DFT results

Er4Ni13C4 (space group Cmmm) | DFT (r2SCAN) | bare Drude plasma energy: 2.15 eV | lowest bare plasma energy over all polarisations: 1.90 eV | lowest plasmon energy: 11.84 eV | Q$_{LSP}$ (−ε′/ε″) at 633 nm: 0.04 | solar absorptivity of the opaque material: 44 % | visible light transmittance of a 10 nm film: 27 %